First-principles data

r2SCAN+rVV10 predicts that La4SiPSe2 (space group P2/m) has a plasma frequency of 3.23 eV, a rms Fermi velocity of 6.43 ×10⁵ m/s, a resistivity times mean free path of 30.3 ×10⁻¹⁶ Ω m², a lowest plasma frequency of 3.16 eV, a highest plasma frequency of 3.27 eV and a resistivity times mean free path along best axis of 29.4 ×10⁻¹⁶ Ω m².
r2SCAN+rVV10 gives Ba2SiTe2Se2 (space group P21/m) an elastic constant (C11) of 49.7 GPa, an elastic constant (C12) of 17.2 GPa, an elastic constant (C13) of 21.8 GPa, an elastic constant (C22) of 60.8 GPa, an elastic constant (C23) of 17.6 GPa and an elastic constant (C33) of 52.5 GPa.
r²SCAN gives the Sr-Mg-Pt-Ga compound SrMg2PtGa (space group I4mm) a resistivity times mean free path along worst axis of 12.8 ×10⁻¹⁶ Ω m².
r²SCAN gives the Li-Ba-Pb compound LiBa2Pb6 (space group Fm-3m) an energy of formation of -0.50 eV per atom.
r²SCAN predicts that VWB3 (space group Cmcm) has a mean Bader basin volume (V) of 8.2 Å³, a mean Bader basin volume (W) of 12.7 Å³ and a mean Bader basin volume (B) of 7.8 Å³.
r²SCAN gives Ca2Cu7Zn3 (space group P2/m) a unscreened plasma energy of free electrons of 6.58 eV, a least unscreened plasma energy over polarisations of 5.32 eV, a lowest plasmon of 11.85 eV, a plasmonic quality −ε1/ε2 at 633 nm of 2.3, a sunlight absorbed by an opaque piece of 20 % and a daylight through a 10 nm film of 47 %.
r²SCAN gives BZO (BaZrO3) (space group Imma) a distance to the next valence band of 0.00 eV.
r2SCAN+rVV10 gives C10H8N4O14SYb2 (space group C2/c) a field gradient Vzz (S) of -1.28 ×10²¹ V/m², a field gradient's asymmetry (S) of 0.40, a quadrupole coupling size (S) of 2.15 MHz and a highest NQR line (S) of 1.10 MHz.
r²SCAN predicts that SrLaIr2Ge4 (space group Amm2) has a shear modulus of 38.6 GPa, a Young's modulus of 103 GPa, a Poisson ratio of 0.33, a density of 8.88 g/cm³, a hydrostatic bulk modulus of 102 GPa and a universal anisotropy index of 0.25.
r²SCAN predicts that ScPuS3 (space group Pnma) has a hole mass (along a) of 7.4 m_e, a hole mass (along b) of 7.8 m_e and a hole mass (along c) of 11 m_e.
r²SCAN predicts that Pt7YSb2P2 (space group I4/mmm) has a permittivity at 633 nm (ε1) of -0.14 and a permittivity at 633 nm (ε2) of 26.
r²SCAN gives Eu3Sb5O12 (space group I-43m) a magnetisation of 0.65 T.
r²SCAN predicts that the Mg-Pd-Sn compound Mg6Pd5Sn (space group Immm) has a states at the Fermi level per eV per atom of its element (Pd 4d) of 0.17, a states at the Fermi level per eV per atom of its element (Sn 5s) of 0.070 and a states at the Fermi level per eV per atom of its element (Sn 5p) of 0.63.
r²SCAN gives the Ag-Au-Sn compound AgAu4Sn (space group C2/m) an elastic constant (C46) of -5.7 GPa.
r²SCAN gives the calcium gallium germanide Ca2GaGe2 (space group P4/mbm) a wavelength (dip in reflectance) of 420 nm and a reflectance (dip in reflectance) of 47 %.
r2SCAN+rVV10 gives NO2TaF6 (space group Cmmm) an energy of formation of -2.38 eV per atom.
r²SCAN gives the zirconium zinc sulfide Zr3ZnS (space group Cmcm) a nearest neighbours (Zr–S) of 2.47 Å and a nearest neighbours (Zr–Zn) of 2.76 Å.
r²SCAN predicts that ZrFeP (space group P-62m) has a states at the Fermi level of 0.33 per eV per atom.
r²SCAN predicts that Nb3Sb2Te5 (space group I-43m) has a shear modulus of 70.1 GPa, a Young's modulus of 170 GPa, a Poisson ratio of 0.21, a density of 7.96 g/cm³, a hydrostatic bulk modulus of 98.3 GPa and a universal anisotropy index of 0.09.
r2SCAN+rVV10 predicts that GdBiSe3 (space group R3m) has a distance to the next valence band of its spin of 0.41 eV.
r²SCAN predicts that the Mg-Ag-Au-Sn compound Mg2AgAu4Sn (space group R-3m) has a volume of 18.3 Å³ per atom.
r²SCAN gives Y5IrIn4 (space group P4/mmm) an electrons per atom (filled shells, In 5p) of 2.3 and a band centre from the Fermi level (filled shells, In 5p) of -2.20 eV.
r2SCAN+U gives MnGdGe2O7 (space group Cmme) a mean Bader basin volume (Gd) of 13.8 Å³, a mean Bader basin volume (Mn) of 8.6 Å³, a mean Bader basin volume (Ge) of 7.2 Å³ and a mean Bader basin volume (O) of 12.8 Å³.
r²SCAN gives Sc5Zn2Sb (space group I4/mcm) an energy of formation of -0.54 eV per atom.